Computed values

1. Pd3In (P63/mmc), (0001) surface, 15.9 Å film: MS-PBEl work function 4.68 eV